Computed values

## trigonal MgPbSe2 (P-3m1, No. 164)
HLE17 results
average electron effective mass: 0.33 m_0